Computed values

Formula, Symmetry, Case, Theory, Remark, Result
AgCu2Pt(11-20) surface, #166, 4.1 Å thick film, DFT-r2SCAN, -, mean distance to the nearest neighbour 2.556 Å; distance between the film's outermost nuclei 2.864 Å; shortest distance between two atoms 2.367 Å
TiSnSe4, C2/m, "sheet, 2 layers", rVV10, -, mean distance to the nearest neighbour 2.623 Å; height between the outermost atoms 9.341 Å; mean spacing of the layers 6.120 Å
ordered Rb0.5K2.5As(11-20) surface, #156, 8.7 Å thick film, DFT-r2SCAN, -, mean distance to the nearest neighbour 3.354 Å; distance between the film's outermost nuclei 8.600 Å; shortest distance between two atoms 3.225 Å
HfZrSi2, P4/mmm, "(110) surface, 8.0 Å film", DFT-r2SCAN, -, mean distance to the nearest neighbour 2.645 Å; distance between the film's outermost nuclei 5.711 Å; shortest distance between two atoms 2.583 Å
BaFe2Se4(1 0 0) surface, #87, 7.7 Å thick film, DFT-r2SCAN, -, mean distance to the nearest neighbour 2.468 Å; distance between the film's outermost nuclei 7.456 Å; shortest distance between two atoms 2.308 Å
AcBi2KLi2(11-20) surface, #164, 4.9 Å thick film, DFT-HSE06, -, mean distance to the nearest neighbour 3.001 Å; distance between the film's outermost nuclei 4.524 Å; shortest distance between two atoms 2.797 Å
Sn3Ge2Se10, C2/m, "sheet, 2 layers", r²SCAN+D3(BJ), -, mean distance to the nearest neighbour 2.617 Å; height between the outermost atoms 9.457 Å; mean spacing of the layers 6.194 Å
Ca2IrPdZn(1 0 0) surface, #44, 4.2 Å thick film, DFT-r2SCAN, -, mean distance to the nearest neighbour 2.600 Å; distance between the film's outermost nuclei 2.838 Å; shortest distance between two atoms 2.392 Å
CuLa2NiPd(0 1 0) surface, #11, 6.2 Å thick film, DFT-r2SCAN, -, mean distance to the nearest neighbour 2.646 Å; distance between the film's outermost nuclei 4.104 Å; shortest distance between two atoms 2.430 Å
double perovskite CoFeLa2O6(11-20) surface, #148, 8.2 Å thick film, DFT-HSE06, -, mean distance to the nearest neighbour 1.987 Å; distance between the film's outermost nuclei 7.464 Å; shortest distance between two atoms 1.815 Å
Al2Sr(11-20) surface, #191, 6.9 Å thick film, DFT-PBEsol, -, mean distance to the nearest neighbour 2.875 Å; distance between the film's outermost nuclei 4.806 Å; shortest distance between two atoms 2.613 Å
CsRbTe3(1 1 0) surface, #36, 6.8 Å thick film, DFT-HSE06, -, mean distance to the nearest neighbour 3.136 Å; distance between the film's outermost nuclei 5.843 Å; shortest distance between two atoms 2.758 Å
CoFe2Ni2Pt(1 1 0) surface, #99, 5.5 Å thick film, DFT-PBEsol, -, mean distance to the nearest neighbour 2.437 Å; distance between the film's outermost nuclei 3.844 Å; shortest distance between two atoms 2.373 Å
Au2LaMgZn2(11-20) surface, #164, 4.5 Å thick film, DFT-r2SCAN, -, mean distance to the nearest neighbour 2.749 Å; distance between the film's outermost nuclei 2.627 Å; shortest distance between two atoms 2.647 Å
MoTi(0 1 0) surface, #59, 14.1 Å thick film, DFT-r2SCAN, -, mean distance to the nearest neighbour 2.619 Å; distance between the film's outermost nuclei 12.57 Å; shortest distance between two atoms 2.402 Å
GeSeTe, #11, "freestanding sheet, 2 monolayers", r²SCAN+rVV10, -, mean distance to the nearest neighbour 2.621 Å; height between the outermost atoms 8.111 Å; mean spacing of the layers 5.112 Å
ordered PbS0.5Se0.5(1 0 1) surface, #141, 10.7 Å thick film, DFT-HSE06, -, mean distance to the nearest neighbour 2.784 Å; distance between the film's outermost nuclei 9.474 Å; shortest distance between two atoms 2.712 Å
InLa2Pd6(10-11) surface, #164, 3.9 Å thick film, DFT-r2SCAN, -, mean distance to the nearest neighbour 2.738 Å; distance between the film's outermost nuclei 2.973 Å; shortest distance between two atoms 2.692 Å
CaIrLa2, -, "slab cut parallel to the (11-20) plane, ~8 Å thick, indexed on the ordered crystal's axes, outermost Ca replaced by Sr", DFT-PBEsol, -, mean distance to the nearest neighbour 3.038 Å; height between the outermost atoms 6.253 Å; distance from a replaced site to the nearest atom of the rest of the film 4.019 Å
Ni8InSn2, Immm, "(001) surface, 16.4 Å film", DFT-r2SCAN, -, mean distance to the nearest neighbour 2.516 Å; distance between the film's outermost nuclei 14.70 Å; shortest distance between two atoms 2.479 Å
NaOsOCl4, C2/m, "sheet, 1 layer", rev-vdW-DF2, -, mean distance to the nearest neighbour 2.302 Å; height between the outermost atoms 3.298 Å; lattice constant a 3.685 Å; lattice constant b 6.809 Å
Nb2Te6Zr, #12, "freestanding sheet, 2 monolayers", r²SCAN+D3(BJ), "doubtful: the cells may differ in a second way, such as a distortion that only some of them made, so their differences needn't come from the stated change", mean distance to the nearest neighbour 2.810 Å
BaGa2Ni(0 0 1) surface, #63, 7.1 Å thick film, DFT-r2SCAN, -, mean distance to the nearest neighbour 2.573 Å; distance between the film's outermost nuclei 5.664 Å; shortest distance between two atoms 2.353 Å
PdAu, Pmma, "(100) surface, 11.7 Å film", DFT-r2SCAN, -, mean distance to the nearest neighbour 2.801 Å; distance between the film's outermost nuclei 9.458 Å; shortest distance between two atoms 2.797 Å
AsMo(11-20) surface, #187, 10.0 Å thick film, DFT-r2SCAN, -, mean distance to the nearest neighbour 2.529 Å; distance between the film's outermost nuclei 8.974 Å; shortest distance between two atoms 2.484 Å
SnTa8(1 0 0) surface, #139, 19.6 Å thick film, DFT-r2SCAN, -, mean distance to the nearest neighbour 2.812 Å; distance between the film's outermost nuclei 17.84 Å; shortest distance between two atoms 2.663 Å
NbRh3Ti2(1 1 0) surface, #123, 4.1 Å thick film, DFT-r2SCAN, -, mean distance to the nearest neighbour 2.547 Å; distance between the film's outermost nuclei 2.236 Å; shortest distance between two atoms 2.489 Å
ordered GeS0.5Se0.25Te0.25(11-20) surface, #160, 5.9 Å thick film, DFT-HSE06, -, mean distance to the nearest neighbour 2.406 Å; distance between the film's outermost nuclei 4.185 Å; shortest distance between two atoms 2.180 Å
Br5PRb2(1 0 0) surface, #107, 11.6 Å thick film, DFT-r2SCAN, -, mean distance to the nearest neighbour 2.730 Å; distance between the film's outermost nuclei 11.45 Å; shortest distance between two atoms 2.240 Å
CrFe2Rh3(0 1 0) surface, #65, 11.2 Å thick film, DFT-PBEsol, doubtful, mean distance to the nearest neighbour 2.523 Å; distance between the film's outermost nuclei 9.441 Å; shortest distance between two atoms 2.506 Å
LaMnP2Ru(1 0 0) surface, #119, 10.0 Å thick film, DFT-PBEsol, -, mean distance to the nearest neighbour 2.396 Å; distance between the film's outermost nuclei 8.305 Å; shortest distance between two atoms 2.200 Å
CaMg4Au2, P42/mnm, "(001) surface, 4.4 Å film", DFT-r2SCAN, -, mean distance to the nearest neighbour 2.707 Å; distance between the film's outermost nuclei 2.564 Å; shortest distance between two atoms 2.644 Å